Pb2SeS (space group P4/mmm) by PW91 (remark: doubtful: it includes the strain energy of another functional's geometry) => energy of mixing from PbSe and PbS in the Fm-3m structure 12.68 meV/atom